Calculations on trigonal SnAg3Au3In5 (space group P3m1, no. 156) with N12 yield a volume of 22.6 Å³ per atom.
With HSE12, we obtain for orthorhombic Rh5Al3 (space group Cmmm, no. 65) ((010) biaxial strain, ε = +1%) a volume of 13.4 Å³ per atom.
Calculations on orthorhombic ordered AlP0.25As0.75 (space group Amm2, no. 38) with DFT (PBEsol) yield a volume of 22.3 Å³ per atom.
Calculations on NbSiSe (space group P4/nmm) with rev-vdW-DF2 yield a volume of 18.4 Å³ per atom.